{"compound": "SnMo3S2Se6", "space_group": "P3m1", "method": "r2SCAN+D3(BJ)", "R at 589 nm [%]": 40.31, "n at 589 nm": 4.262, "k at 589 nm": 0.934, "n at 193 nm": 1.602, "k at 193 nm": 2.228}
{"compound": "W3Ru4Ti", "space_group": "I4/mmm", "method": "HISS", "V/N [Å^3/atom]": 14.5}
{"compound": "Ag3PSe4", "space_group": "Pmn21", "system": "-0.8% (100) biaxial strain", "method": "DFT (PBEsol)", "V/N [Å^3/atom]": 23.1}
{"compound": "Ga7AlTe2Se6", "space_group": "P3m1", "system": "uniaxial strain ε = -2% along [1-100]", "method": "r2SCAN+D3(BJ)", "V/N [Å^3/atom]": 25.6}
{"compound": "BaSrHf2O6", "space_group": "Fm-3m", "method": "DD-PBE0", "calculated bandgap energy [eV]": 5.82}
{"compound": "Li2MnCl4", "space_group": "I-42m", "system": "magnetic moments in a 120° spiral", "method": "hybrid DFT (HSE06)", "calculated bandgap energy [eV]": 5.95}
{"compound": "HfTeSe4", "space_group": "P2/m", "method": "TASK", "electron effective mass m* [mₑ]": 0.23}
{"compound": "YScTa2O8", "space_group": "I-4", "method": "hybrid DFT (HSE06)", "theoretical density [g/cm3]": 7.455, "average nearest-neighbor distance [Å]": 1.944, "cell parameter a [Å]": 5.099, "lattice constant c [Å]": 10.69, "average Sc-site bond length (8 nearest neighbors) [Å]": 2.256}
{"compound": "Zr2Co2Li", "space_group": "Immm", "system": "-3% strain along [010], no Poisson relaxation", "method": "DFT (r2SCAN)", "remark": "doubtful: the average over energy may be far from the value at the Fermi level itself, and can even change the other way", "D(E) averaged from about 0.2 eV below to about 0.2 eV above EF [states/eV per atom]": 0.771}
{"compound": "Mg2WMo", "space_group": "P4mm", "method": "MACE-MPA-0 (machine-learned potential)", "remark": "without LO-TO splitting", "highest Γ-point phonon frequency [cm⁻¹]": 235}
{"compound": "Al3Ga4P6As", "space_group": "R3m", "method": "DFT (PBEsol)", "calculated bandgap energy [eV]": 1.02}
{"compound": "Pt2Cu7", "space_group": "Immm", "method": "EAM (force field)", "lowest zone-center optical phonon frequency (negative if imaginary) [cm⁻¹]": 32.37}